Calculated properties

compound & space group & method & result \\
\hline
B$_{2}$CS & R3m, rhombohedral & DFT-LDA & m$_{e}$* 0.35 m_0 \\
GaCuLa$_{4}$O$_{8}$ & C2/m, monoclinic & DFT (PBEsol) & mass density 7.044 g cm⁻³; avg. NN distance r$_{NN}$ 2.123 Å; lattice constant a 12.49 Å; length of lattice vector b 5.385 Å; lattice parameter c 5.724 Å; conventional unit cell angle β 90.66 degrees \\